We ran one-shot HSE06 on r2SCAN+rVV10 orbitals and geometries on a free-standing (100) film of 6 cation layers cut from polar orthorhombic (Pca21) Hf0.5Zr0.5O2 (polar axis c, Hf and Zr in alternate planes, with 2 H2O taken up on each face per 26 Å² cell) (remark: not checked against measurements; sensitive to the arrangement of H; the k-mesh can miss a band edge) and found that its electron affinity (from the bulk band edge, polarization's negative face) is 1.48 eV.